* hexagonal NbReS$_2$Se$_2$ in P$\bar{6}$m2, +3% biaxial strain in the (0001) plane: r2SCAN+rVV10 DOS within ~0.2 eV of E$_F$ 0.670 states/eV per atom